First-principles data

Sr4CuO2(O2)3 (Cc) by r²SCAN+U+rVV10 => energy of formation -2.11 eV/atom
Hf₂WSi₂(2 1 1) surface (P4/mbm, #127) by r2SCAN meta-GGA => work function 4.23 eV